First-principles data

Crystal  Symmetry  System  Theory  Remark  Substitution energy [eV]
Ag3VSSe3  R3m  Cl on the S site, 1 in 4  LDA  doubtful: it includes the strain energy of another functional's geometry  0.33
Nb4Al3  Cmmm  Zn substituting for Al, 1 in 12  PBEsol  -  0.15
Cd10SSe5Te4  P1  As substituting for Te (site 1 of 4), 1 in 8  HSE06  doubtful: it includes the strain energy of another functional's geometry  1.71
stannite Cu2ZnSnS4  -  Cd on the Zn site, 1 in 4  BEEF-vdW  doubtful: it includes the strain energy of another functional's geometry  0.44